Calculated properties

trigonal Rb2PtC2 in P-3m1, No. 164
functional: DFT-LDA
calculated smallest direct gap: 1.004 eV

Li2SbOF5 in P31
functional: DFT-LDA
calculated smallest direct gap: 2.387 eV